DFT results

- (111)-oriented L12 Fe₃Ni surface, 8.0 Å thick layer: WC density of states within about 0.2 eV of the Fermi energy 1.325 states/eV per atom, spin polarisation near the Fermi level -31.32 %, maximum spin magnetic moment on a single atom 2.657 Bohr magnetons
- Sr3Ga2GeSi in C2, As substituting for Ge, 1 in 5: r2SCAN+D3(BJ) density of states within about 0.4 eV of the Fermi energy 0.295 states/eV per atom